Calculated properties

According to PBEsol, CaZrMn2Co2 (space group Imm2) (+2% biaxial strain in the (001) plane, other dimensions held) has a mean NN distance of 2.593 Å, a shortest Zr nearest-neighbour distance of 2.814 Å and a distance from Zr to its farthest first-shell neighbor of 3.123 Å.
At the LDA level, Zn4SeO7 (space group F-43m, no. 216) (using the Zn4TeO7 cell parameters) shows a mean NN distance of 1.880 Å and a mean bond length between the Se site and its 6 nearest neighbours of 1.896 Å.
At the PBEsol level, the cadmium arsenide CdAs (space group Pbca, no. 61) (+1.6% biaxial (001) strain at constant perpendicular cell length) shows a mean NN distance of 2.564 Å, a shortest Cd nearest-neighbour distance of 2.661 Å and a distance from Cd to its farthest first-shell neighbor of 3.070 Å.
According to PBEsol, the zinc gallium aluminum oxide Zn2Ga3AlO8 (space group R-3m, no. 166) (+1.5% biaxial (0001) strain at constant perpendicular cell length) has a mean NN distance of 1.968 Å, a shortest O nearest-neighbour distance of 1.948 Å and a distance from O to its farthest first-shell neighbor of 2.014 Å.
At the PBE level, cubic cesium lead fluoride (space group Pm-3m, no. 221) (+1.5% biaxial (001) strain at constant perpendicular cell length) shows a mean NN distance of 2.673 Å, a shortest Cs nearest-neighbour distance of 3.491 Å and a distance from Cs to its farthest first-shell neighbor of 3.517 Å.
According to r2SCAN, Ca6Sb3Br2Cl (space group P31m) (on the lattice of Ca6As3Br2Cl) has a mean NN distance of 2.844 Å and a mean bond length between the Sb site and its 6 nearest neighbours of 2.986 Å.
According to PBEsol, GaAlNP (space group Pm, no. 6) (under +6.75% shear between [010] and [100]) has a mean NN distance of 2.036 Å, a shortest N nearest-neighbour distance of 1.885 Å and a distance from N to its farthest first-shell neighbor of 2.163 Å.
At the PBEsol level, fcc silver (remark: doubtful) shows a mean NN distance of 2.867 Å and a mean bond length between the Ag site and its 12 nearest neighbours of 2.867 Å.
At the PBEsol level, the tungsten molybdenum oxide WMoO6 (space group P4cc, no. 103) (-2.4% biaxial (001) strain at constant perpendicular cell length) shows a mean NN distance of 1.805 Å, a shortest W nearest-neighbour distance of 1.747 Å and a distance from W to its farthest first-shell neighbor of 1.887 Å.
According to PBE, BaZn2CTe (space group P3m1, no. 156) (using the BaCd2CTe cell parameters) has a mean NN distance of 2.518 Å and a Zn-site bond distance averaged over the first neighbor shell of 2.454 Å.
According to PBEsol, a two-dimensional (2D) nanosheet of Sb2SeTe2 (in-plane strain: -1.5%, biaxial) has a mean NN distance of 2.923 Å, a vertical distance between the top and bottom atoms of 7.334 Å, a shortest Se nearest-neighbour distance of 2.790 Å and a distance from Se to its farthest first-shell neighbor of 2.790 Å.
At the PBE level, tantalum carbide (TaC) (space group P-6m2, no. 187) (using the MoC cell parameters) shows a mean NN distance of 2.196 Å and a mean bond length between the Ta site and its 6 nearest neighbours of 2.196 Å.
At the PBE level, trigonal BaSi2 (space group P-3m1) (+1.5% shear strain between [11-20] and [0001]) shows a mean NN distance of 2.724 Å, a shortest Ba nearest-neighbour distance of 3.286 Å and a distance from Ba to its farthest first-shell neighbor of 3.332 Å.
According to PBE, CoPt3Ge4 (space group Pm) (+2.25% biaxial strain in the (001) plane, other dimensions held) has a mean NN distance of 2.475 Å, a shortest Ge nearest-neighbour distance of 2.439 Å and a distance from Ge to its farthest first-shell neighbor of 2.992 Å.
According to PBEsol, titanium dioxide (TiO2) (space group P42/nmc, no. 137) (using the ZrO2 cell parameters) has a mean NN distance of 1.953 Å and a mean bond length between the Ti site and its 4 nearest neighbours of 1.953 Å.
According to PBEsol, the lead germanide PbGe3 (space group P3m1, no. 156) (using the SnGe3 cell parameters) has a mean NN distance of 2.507 Å and a mean bond length between the Pb site and its 4 nearest neighbours of 2.635 Å.
At the PBEsol level, the bismuth aluminum oxide BiAlO3 (space group R3c, no. 161) (using the BiFeO3 cell parameters) shows a mean NN distance of 1.991 Å and a mean bond length between the Al site and its 6 nearest neighbours of 1.987 Å.
At the rev-vdW-DF2 level, CrSeTe (space group P3m1) (+2.25% shear strain between [0001] and [11-20]) shows a mean NN distance of 2.542 Å, a shortest Te nearest-neighbour distance of 2.713 Å and a distance from Te to its farthest first-shell neighbor of 2.722 Å.
At the PBEsol level, Cu2BaO2 (space group C2/c) (on the lattice of Cu2PbO2) shows a mean NN distance of 1.918 Å and a mean bond length between the Ba site and its 4 nearest neighbours of 2.504 Å.
According to PBEsol, Ge3Si3N8 (space group Cc, no. 9) (under +1.5% shear between [010] and [001]) has a mean NN distance of 1.769 Å, a shortest Si nearest-neighbour distance of 1.737 Å and a distance from Si to its farthest first-shell neighbor of 1.786 Å.
According to PBE, fluorite-type tin dioxide (using the ZrO2 cell parameters) has a mean NN distance of 2.214 Å and a mean bond length between the Sn site and its 8 nearest neighbours of 2.214 Å.
At the PBEsol level, YCd2Si2 (space group P-3m1) (on the lattice of YAl2Si2) shows a mean NN distance of 2.605 Å and a mean bond length between the Cd site and its 4 nearest neighbours of 2.588 Å.
At the PBE level, the Li-Mg-Zn compound LiMg2Zn (space group Fm-3m, no. 225) (using the LiMg2Hg cell parameters) shows a mean NN distance of 2.942 Å and a mean bond length between the Zn site and its 8 nearest neighbours of 2.942 Å.
At the PBE level, InGaAlN3 (space group Cc) (+1.6% uniaxial strain along [010], other dimensions held) shows a mean NN distance of 1.972 Å, a shortest Ga nearest-neighbour distance of 1.984 Å and a distance from Ga to its farthest first-shell neighbor of 1.991 Å.